First-principles data

r2SCAN meta-GGA run on Cd11Pt(CN2)12 (33-1) surface in C2/m finished: surface energy per unit area = 0.36 J/m²
r²SCAN+U run on GeV3O9 in P4/ncc finished: bulk modulus K = 19 GPa
a search for surface states (r²SCAN) run on TiW2O8 in C2/c, face: (1 1 0), atoms: as cut finished: calculated total extent of surface states into the band gap = 1.09 eV, calculated extent of occupied surface states into the band gap = 0.99 eV, calculated in-gap extent of unoccupied surface states below the bulk CBM = 0.10 eV
r²SCAN+rVV10 run on Zr4GaP in P4/mcc finished: density ρ = 6.72 g/cc, E_compound − E_competing phases = 26 meV per atom, cohesive energy per atom = 5.97 eV/atom, N(EF) = 0.53 per eV per atom